DFT results

We ran HSE06 on r2SCAN geometries on an O atom (bonded to 3 In and 1 Ga at 1.91 to 2.22 Å) in amorphous InGaZnO4 (defect-free, quenched sample 4) (remark: such values missed their lab check; a learned potential made the glass) and found that its oxygen-17 quadrupolar coupling C_Q is 2.11 MHz.